Computed values

At the r2SCAN+rVV10 level, tetragonal (P42/nmc) Hf0.5Zr0.5O2 with Sc on 6.25% of the cation sites and Ta on 6.25% of the cation sites (stress-free, one quasi-random Hf14Zr14Sc2Ta2O64 cell) shows an effective coordination number of tantalum of 5.7, a mean Ta bond length of 2.003 angstrom, an effective coordination number of oxygen of 3.2 and a mean O bond length of 2.131 angstrom.

According to r2SCAN+rVV10, the perovskite modification of KTaO3 ((001) film at +1% biaxial strain, space group Amm2) (remark: not checked against measurements) has a Ta effective coordination number of 5.9, a largest tantalum shift from the ideal position of 0.08 angstrom and a largest oxygen shift from the ideal position of 0.01 angstrom.

At the r2SCAN+rVV10 level, Al,Ta:Hf0.5Zr0.5O2, orthorhombic Pbcn, 3.12% Al + 3.12% Ta on cation sites (no applied stress, one SQS realization with cell contents Hf15Zr15AlTaO64) shows an effective coordination number of tantalum of 5.8, a mean Ta bond length of 1.983 angstrom, an effective coordination number of oxygen of 2.9 and a mean O bond length of 2.077 angstrom.

According to r2SCAN+rVV10, indium- and tantalum-doped TiO2 anatase (4 In and 4 Ta in place of titanium in 8 formula units) (stress-free P2/c cell, most stable atomic arrangement found) (remark: not checked against measurements) has a Ta effective coordination number of 5.8, a largest tantalum shift from the ideal position of 0.02 angstrom and a largest oxygen shift from the ideal position of 0.14 angstrom.

At the r2SCAN+rVV10 level, Hf0.5Zr0.5O2 (polar orthorhombic, No. 29) doped with Ta on 6.25% of cation sites and N on 3.12% of anion sites (no applied stress, one SQS realization with cell contents Hf15Zr15Ta2O62N2) shows an effective coordination number of tantalum of 6.5, a mean Ta bond length of 2.060 angstrom, an effective coordination number of hafnium of 6.8, a mean Hf bond length of 2.133 angstrom, an effective coordination number of zirconium of 6.7 and a mean Zr bond length of 2.147 angstrom.

At the r2SCAN+rVV10 level, perovskite CaTiO3 with 2 Ta for Ti and 1 Ca vacancy in 8 formula units (lowest arrangement found, stress-free, space group P1) (remark: not checked against measurements) shows a Ta effective coordination number of 5.9, a largest tantalum shift from the ideal position of 0.09 angstrom, a mean titanium–ligand distance of 1.946 angstrom, a shortest Ti bond length of 1.795 angstrom, a Ti effective coordination number of 5.7 and a largest titanium shift from the ideal position of 0.15 angstrom.

At the r2SCAN+rVV10 level, ZrO2 (polar orthorhombic, No. 29) doped with Ta on 3.12% of cation sites and N on 1.56% of anion sites (no applied stress, one SQS realization with cell contents Zr31TaO63N) shows an effective coordination number of tantalum of 6.4, a mean Ta bond length of 2.058 angstrom, an effective coordination number of zirconium of 6.7, a mean Zr bond length of 2.147 angstrom, an effective coordination number of oxygen of 3.4 and a mean O bond length of 2.143 angstrom.

According to r2SCAN+rVV10, (Ta, N)-codoped Pbcn HfO2 with 6.25% of the cations replaced by Ta and 3.12% of the anions by N (no applied stress, one SQS realization with cell contents Hf30Ta2O62N2) has an effective coordination number of tantalum of 5.4, a mean Ta bond length of 1.993 angstrom, an effective coordination number of hafnium of 5.8, a mean Hf bond length of 2.082 angstrom, an effective coordination number of oxygen of 2.9 and a mean O bond length of 2.079 angstrom.

At the r2SCAN+rVV10 level, aluminum- and tantalum-doped TiO2 anatase (2 Al and 2 Ta in place of titanium in 8 formula units) (stress-free C222 structure, lowest-energy arrangement identified) (remark: not checked against measurements) shows a Ta effective coordination number of 6, a largest tantalum shift from the ideal position of 0.00 angstrom, a mean aluminum–ligand distance of 1.904 angstrom, a shortest Al bond length of 1.887 angstrom, an Al effective coordination number of 6 and a largest aluminum shift from the ideal position of 0.00 angstrom.

According to r2SCAN+rVV10, tetragonal (P42/nmc) Hf0.5Zr0.5O2 with Y on 6.25% of the cation sites and Ta on 6.25% of the cation sites (clamped to the polar phase's (001) plane at -2% biaxial strain, in its own lowest orientation, one quasi-random Hf14Zr14Y2Ta2O64 cell) has an effective coordination number of tantalum of 4.6, a mean Ta bond length of 1.943 angstrom, an effective coordination number of oxygen of 3.2 and a mean O bond length of 2.134 angstrom.

At the r2SCAN+rVV10 level, a rutile TiO2 supercell (16 formula units) with 1 Ga and 1 Ta substituting for Ti atoms (lowest arrangement found, stress-free, space group Fmmm) (remark: not checked against measurements) shows a Ta effective coordination number of 6, a largest tantalum shift from the ideal position of 0.00 angstrom, a mean gallium–ligand distance of 1.970 angstrom, a shortest Ga bond length of 1.970 angstrom, a Ga effective coordination number of 6 and a largest gallium shift from the ideal position of 0.00 angstrom.

According to r2SCAN+rVV10, polar orthorhombic (Pca21) HfO2 with Ta on 12.5% of the cation sites and N on 6.25% of the anion sites (stress-free, one quasi-random Hf28Ta4O60N4 cell) has an effective coordination number of tantalum of 6.6, a mean Ta bond length of 2.070 angstrom, an effective coordination number of hafnium of 6.8, a mean Hf bond length of 2.133 angstrom, an effective coordination number of oxygen of 3.4 and a mean O bond length of 2.124 angstrom.

According to r2SCAN+rVV10, zinc- and tantalum-doped TiO2 anatase (2 Zn and 4 Ta in place of titanium in 12 formula units) (stress-free P-1 cell, most stable atomic arrangement found) (remark: not checked against measurements) has a Ta effective coordination number of 5.9, a largest tantalum shift from the ideal position of 0.09 angstrom, a mean titanium–ligand distance of 1.951 angstrom, a shortest Ti bond length of 1.873 angstrom, a Ti effective coordination number of 5.9 and a largest titanium shift from the ideal position of 0.07 angstrom.

According to r2SCAN+rVV10, Al,Ta co-doped antipolar orthorhombic Pbca Hf0.5Zr0.5O2 with 6.25% Al and 6.25% Ta on the cation sites (no applied stress, one SQS realization with cell contents Hf14Zr14Al2Ta2O64) has an effective coordination number of tantalum of 6.7, a mean Ta bond length of 2.045 angstrom, an effective coordination number of oxygen of 3.4 and a mean O bond length of 2.118 angstrom.

At the r2SCAN+rVV10 level, rutile TiO2 with 1 Sr for Ti and 2 Ta for Ti in 8 formula units (lowest arrangement found, stress-free, space group Cm) (remark: not checked against measurements) shows a Ta effective coordination number of 5.4, a largest tantalum shift from the ideal position of 0.25 angstrom, a mean strontium–ligand distance of 2.363 angstrom, a shortest Sr bond length of 2.348 angstrom, a Sr effective coordination number of 6 and a largest strontium shift from the ideal position of 0.08 angstrom.

At the r2SCAN+rVV10 level, Hf0.5Zr0.5O2 with the monoclinic P21/c structure and dual cation substitution by La (6.25%) and Ta (6.25%) (no applied stress, one SQS realization with cell contents Hf14Zr14La2Ta2O64) shows an effective coordination number of tantalum of 6.5, a mean Ta bond length of 2.045 angstrom, an effective coordination number of oxygen of 3.3 and a mean O bond length of 2.136 angstrom.

At the r2SCAN+rVV10 level, Hf0.5Zr0.5O2 with the monoclinic P21/c structure and dual cation substitution by La (6.25%) and Ta (6.25%) (in-plane lattice fixed to the polar phase's (001) plane at -2% biaxial strain, most stable orientation of this phase, one Hf14Zr14La2Ta2O64 special quasirandom structure) shows an effective coordination number of tantalum of 6.3, a mean Ta bond length of 2.022 angstrom, an effective coordination number of oxygen of 3.3 and a mean O bond length of 2.116 angstrom.

According to r2SCAN+rVV10, the tetragonal polymorph of Hf0.5Zr0.5O2 (P42/nmc) with 12.5% of its cation sites taken by In and 12.5% by Ta (no applied stress, one SQS realization with cell contents Hf12Zr12In4Ta4O64) has an effective coordination number of tantalum of 5.6, a mean Ta bond length of 1.996 angstrom, an effective coordination number of oxygen of 3.1 and a mean O bond length of 2.114 angstrom.

According to r2SCAN+rVV10, the tetragonal polymorph of Hf0.5Zr0.5O2 (P42/nmc) with 6.25% of its cation sites taken by Lu and 6.25% by Ta (no applied stress, one SQS realization with cell contents Hf14Zr14Lu2Ta2O64) has an effective coordination number of tantalum of 4.9, a mean Ta bond length of 1.958 angstrom, an effective coordination number of oxygen of 3.2 and a mean O bond length of 2.137 angstrom.